Calculated properties

PBE+D3 predicts that a freestanding sheet of Bi3SbS3Te3 (isotropic in-plane strain of +1%) (remark: doubtful) has a hole mass (harmonic mean over directions) of 1.169 m_e.

GGA-PBE gives Al2TaNbO8 [No. 8] a formation energy of -2.91 eV per atom.

GGA-PBE predicts that B2 TiPt [Pm-3m] has a density of states within about 0.2 eV of the Fermi level of 1.441 states/eV per atom and a mean Fermi velocity of 3.839 10⁵ m/s.

revPBE gives TiNbGa2 [No. 47] (-0.75% biaxial strain parallel to (001)) a density of states within about 0.2 eV of the Fermi level of 0.479 states/eV per atom and a mean Fermi velocity of 4.832 10⁵ m/s.

GGA-PBEsol gives BiTiO3 [No. 221] (external pressure of 8 GPa) a calculated band gap of 0.00 eV.

PET-MAD-S 1.6 (machine-learned potential) gives ScAlN2 [No. 141] (external pressure of 9 GPa) a volume of 9.5 Å³ per atom.

PBE0@PBE gives GaAlPAs [Pmm2] (-2.4% uniaxial strain along [010]) a calculated band gap of 2.30 eV.

GGA-PBEsol gives Pt4AuCuSn2 [No. 38] a volume of 16.1 Å³ per atom.

RPBE gives Ni3Ag3Sn2 [No. 160] (remark: doubtful: it includes the strain energy of another functional's geometry) a formation energy of 0.11 eV per atom.

SevenNet-l3i5 (machine-learned potential) predicts that TiMo [No. 65] (-2.4% uniaxial deformation along [010], cell otherwise fixed) has a lowest optical phonon at the zone centre (negative if imaginary) of 113.2 cm⁻¹.

LDA gives potassium tetrafluoroargentate(II) [No. 65] (remark: doubtful: it includes the strain energy of another functional's geometry) a formation energy of -2.10 eV per atom.

MACE-MPA-0 (machine-learned potential) predicts that Ba3HfSn2O9 [No. 65] has a volume of 14.7 Å³ per atom.